{"compound": "RuCoGeSi", "space_group": "P2₁", "system": "(100) surface plane, film thickness 4.6 Å", "method": "DFT (PBEsol)", "density of states N(E) averaged over approximately EF ± 0.2 eV [states/eV per atom]": 0.973, "spin polarization around the Fermi energy [%]": -23.35, "highest spin magnetic moment among all atomic sites [μ_B]": 0.471}
{"compound": "ZrTi2N3", "space_group": "I4/mmm", "system": "(110) surface, 4.4 Å film", "method": "DFT (PBE)", "average nearest-neighbor distance [Å]": 2.100, "vertical distance between the film's topmost and bottommost nuclei [Å]": 2.251, "shortest interatomic distance d_min [Å]": 2.064}
{"compound": "WTi₃Si₃Ge", "space_group": "Pm", "method": "r²SCAN+rVV10", "density of states N(E) averaged over approximately EF ± 0.4 eV [states/eV per atom]": 0.498}
{"compound": "2H-Au", "system": "(101̄0) surface plane, film thickness 15.1 Å", "method": "DFT (r2SCAN)", "remark": "doubtful: it includes the strain energy of another functional's geometry", "E_surf [J/m²]": 0.82, "experiment": "Au (fcc, Fm-3m): mean surface energy = 1.4 J/m² (solid surface tension)"}
{"compound": "TaVO₅", "space_group": "P2₁/m", "system": "(010) surface plane, film thickness 3.7 Å", "method": "rSCAN", "remark": "doubtful: it includes the strain energy of another functional's geometry", "E_surf [J/m²]": 0.59}
{"compound": "HgZn4Te5", "space_group": "Cm", "system": "neutral Zn vacancy (site 4 of 4), 30-atom cell, from the pure elements", "method": "MACE-MPA-0 (machine-learned potential)", "formation energy [eV]": 1.85}
{"compound": "KNa₂N₉", "space_group": "C2/m", "method": "HSE06@PBE", "theoretical band gap [eV]": 5.40}
{"compound": "TaSnSe₄", "space_group": "P2/m", "system": "sheet, layer count 1", "method": "optB88-vdW", "E_form [eV atom⁻¹]": -0.44}
{"compound": "LaTi₂BiO₆", "space_group": "Pmm2", "method": "DFT (PBEsol)", "highest spin magnetic moment among all atomic sites [μ_B]": 0.142}
{"compound": "YCu", "space_group": "Pm3̄m", "method": "DFT (PBE)", "volume [Å^3/atom]": 21.1}
{"compound": "Pd2TeSe3", "space_group": "Pc", "system": "neutral Se-on-Te antisite, 24-atom cell", "method": "rev-vdW-DF2", "density of states N(E) averaged over approximately EF ± 0.4 eV [states/eV per atom]": 0.586}
{"compound": "TaPbSe2", "space_group": "P-6m2", "system": "(11-20) surface, 7.0 Å film", "method": "DFT (LDA)", "remark": "doubtful: it includes the strain energy of another functional's geometry", "E_surf [J/m²]": 1.01}